Simulation summary

Formula	Symmetry	System	Theory	Remark	Result	measured
rock-salt barium sulfide	Fm$\bar{3}$m	Br replacing S, sublattice concentration 1/16	DFT (PBEsol)	-	calculated largest energy gap near the Fermi level 1.910 eV; calculated HOMO-LUMO gap 0.000 eV	undoped BaS (rock salt, Fm-3m): band gap 3.8 eV (indirect)
beta-Sn3N4	P63/m	-	r2SCAN meta-GGA	doubtful: the gap is so narrow that the bands may be inverted	effective mass of electrons 0.09 m₀	-
D019 MgCd3	P63/mmc	-	DFT (PBEsol)	-	a-axis length 6.152 Å; lattice parameter c 4.998 Å; calculated density 7.329 g/cm³; average nearest-neighbor distance 3.065 Å; min. internuclear distance 3.065 Å	a = 6.23, c = 5.04 Å (Ni3Sn type)
bcc tantalum	-	-	DFT (PBEsol)	-	density of electronic states g(E) within roughly 0.2 eV on either side of the Fermi level 1.308 states/eV per atom; mean Fermi velocity ⟨v$_F$⟩ 6.118 10⁵ m/s	-
AgCu$_3$Mg$_2$	R$\bar{3}$m	-	DFT-LDA	doubtful: the cell and its end members may not have kept one structure	MgCu$_2$–MgAg$_2$ mixing energy (Fd$\bar{3}$m endmembers as reference) 18.58 meV per atom	-
barium tellurite	P2$_1$/m	(001) slab, film thickness 20.3 Å	r2SCAN meta-GGA	-	EA 2.25 eV	-
SrSnMoO6	P312	(11-20) surface, 8.0 Å film	DFT (PBE)	-	ionization potential 6.90 eV	-
Co2GeSi	P21	(001) surface, 9.0 Å film	DFT-LDA	-	vacuum work function 4.83 eV	-
NbP$_2$Ta	Cm	(010) slab, film thickness 5.0 Å	DFT (PBE)	-	surface formation energy 2.70 J m⁻²	-
WC-type vanadium nitride	-	(11$\bar{2}$0) slab, film thickness 8.1 Å	WC	-	vacuum work function 3.85 eV	VN (Fm-3m): work function 2.75 eV (thermionic emission)
AlInN$_2$	P4/mmm	-	DFT (PBEsol)	-	AlN–InN mixing energy (Fm$\bar{3}$m endmembers as reference) 270.3 meV per atom	-
MgO$_2$Zn	Pm	N replacing O (site 6 of 8), 6.25% N doping	DFT (PBE)	-	a-axis length 5.685 Å; cell length b 3.325 Å; lattice parameter c 10.46 Å; average of the 4 shortest interatomic distances from the doping site 2.025 Å; ΔV$_{atom}$/V$_{atom}$ 0.631 %	-
BiGaO$_3$	R32	-	DFT (PBE)	-	effective mass of electrons 0.45 m₀	-
Hf3Zr3C2N2	P1	neutral Zr vacancy (next to 3 C), 30-atom cell	DFT-LDA	-	average displacement of first-nearest-neighbor atoms away from the defect site 0.062 Å; largest atomic shift in the host crystal 0.070 Å	-
titanium monosilicide	Cmmm	(100) slab, film thickness 5.4 Å	DFT (PBEsol)	-	average nearest-neighbor distance 2.632 Å; film thickness measured between the outermost atomic centers 3.667 Å; min. internuclear distance 2.628 Å	-
AuGa	Pnma	(100) surface, 6.2 Å film	DFT-LDA	doubtful: it includes the strain energy of another functional's geometry	surface formation energy 1.11 J m⁻²	-